Calculated properties

Calculations on Co$_2$RhFe (space group P4/mmm) with PBEsol yield a B$_0$ of 183 GPa.